Simulation summary

r2SCAN+rVV10 predicts that the reaction Si-CH3 + HF → Si-F + CH4 of one molecule with one Si-CH3 bond in OSG (SiCOH) with one methyl group per three Si atoms (modeled as Si₃₀C₁₀O₅₅H₃₀) (transition state for one representative 1.83 Å Si–C bond, attacked Si coordinated by 3 O and 1 C, leaving C by 3 H and 1 Si at 110°, 111° and 112° to that bond) (remark: the glass is a bond-switching model) has an atoms-in-molecules (AIM) charge on the Si undergoing attack of 3.22 e, a partial charge (Bader) on the leaving C of -0.71 e, an atoms-in-molecules (AIM) net charge of the molecule's fluorine of -0.80 e and a Bader charge of the transferred hydrogen of 0.47 e.